| Formula | Symmetry | Case | Theory | Result |
|---|---|---|---|---|
| tetragonal SnP | - | (100) slab, 5.7 Å thick film | RPBE | surface energy per unit area 0.47 J/m2 |
| Sr4Ca4SnGe3 | Pm | - | vdW-DF-C09 | directionally averaged hole effective mass (harmonic mean) 0.361 m₀; mixing enthalpy with respect to Pnma SrCaSn and Pnma SrCaGe 5.698 meV atom⁻¹ |
| Na4Li2MnBrCl7 | P42/mmc | mid pair | SevenNet-l3i5 (machine-learned potential) | E_int of the pair (< 0 for attraction) -0.008 eV |
| Cu | - | slab model of the (111) surface, approx. thickness 8 Å, Au instead of the outermost Cu | PBE | vacuum work function 4.94 eV |